DFT results

Q: What does DFT (LDA) give for In6Ga6S6Te5Se (space group P31m) (remark: doubtful: it includes the strain energy of another functional's geometry)?
A: The mixing energy relative to InGaSSe and InGaSTe in the P6̄m2 structure is -0.038 meV per atom.